NiV5Nb3 (Imm2, no. 44) | DFT (r2SCAN) | near-Fermi-level density of states (DOS, window half-width ≈ 0.2 eV) 1.024 states/eV per atom
Li2Lu2Pd2SnSi (R3m), on the lattice of Li2Lu2Pd2SiGe | DFT-PBEsol | computed VBM–CBM gap 0.57 eV
ZrTiSi2Se2 (P4mm) | WC | computed VBM–CBM gap 0.00 eV
NiCo4Ti (F-43m, no. 216) | rev-vdW-DF2 | E_f -0.12 eV per atom
Al5AgCu4 (P4/mmm, no. 123), +1.2% uniaxial strain along [110] | hybrid DFT (HSE06) | computed VBM–CBM gap 0.00 eV
ZrV2Te4 (Cm) | DFT-PBEsol | net spin moment 0.01 Bohr magnetons per atom
MgTaCo2 (Fm-3m) | PET-OMat-S (machine-learned potential) | modulus of rigidity (Hill average) 78.69 GPa | modulus of elasticity (Hill average) 203.7 GPa | elastic stiffness coefficient c11 247.3 GPa | elastic stiffness coefficient c12 124.2 GPa | elastic stiffness coefficient c44 92.72 GPa | polycrystalline Poisson's ratio ν (Hill average) 0.294
stannite SnCdCu2Te4, +2.4% biaxial strain in the (110) plane, other dimensions held | DFT (r2SCAN) | E(ε) − E(0) 11.33 meV/atom | avg. in-plane stress (+ = tension) 2.408 GPa